Simulation summary

Within ωB97M-V//ωB97X-D3(BJ), an intermediate of the gas-phase ligand exchange Co(CH2CHCH2)(CO)3 + Al(CH3)2Cl → CoCl(CO)3 + Al(CH2CHCH2)(CH3)2 (singlet, with both the old and the new bonds) (remark: not checked against measurements) is found to have a ΔH_298 with respect to the isolated reactants of 3.2 kJ/mol.
the reactant complex of the gas-phase reaction Ru(C2H5)Cp(CO)2 + Si(O)(OSiH3)3 → Ru(C2H4)Cp(CO)2 + Si(OH)(OSiH3)3 (doublet; second reactant: a molecular model of a non-bridging oxygen, which is an Si-O radical; surface modeled: silica) was studied in ωB97M-V//ωB97X-D3(BJ) (remark: not checked against measurements), where its ΔH_298 with respect to the isolated reactants equals -115.3 kJ/mol.